Calculated properties

P substituting for Te in Ag2ZnSnS3Te (P1) (1 in 4) was studied in LDA, where its computed E_gap (HOMO-LUMO) equals 0.000 eV.
Within TM, a neutral As interstitial in In7P2As2Sb3 (I-4m2) (28-atom simulation cell) is found to have a computed E_gap (HOMO-LUMO) of 0.000 eV.